First-principles data

1. LiNaSe3Zr (space group C2/m): LAK (remark: doubtful: it includes the strain energy of another functional's geometry) excess enthalpy over a mechanical mixture of C2/m Na2ZrSe3 and C2/m Li2ZrSe3 0.800 meV atom⁻¹